Crystal	Case	Functional	Remark	log₁₀ of the uptake-rate ratio of oxidized W to SiO₂ at 150 °C	log₁₀ of the uptake-rate ratio of oxidized W to SiO₂ at 250 °C	log₁₀ of the uptake-rate ratio of oxidized W to SiO₂ at 350 °C
amorphous WO₃ slab model of tungsten native oxide with 4.1 OH/nm² relative to an amorphous SiO₂ slab with 4.1 OH/nm²	initial uptake of methoxo(methyl)bis(methylcyclopentadienyl)hafnium with no inhibitor, precursor pressure of 10 Pa	transition-state theory on rev-vdW-DF2//r2SCAN+rVV10 (no better than guessing on published processes)	this method missed its lab check on sticking probabilities; first steps on ideal surfaces, not a film's selectivity; one patch of a glass that a learned potential made; the reference surface relaxed to a lower form; the slab has a lower form; this approach missed its lab check on selectivity; uptake on oxidised W may be too high	0.1	0.9	1.9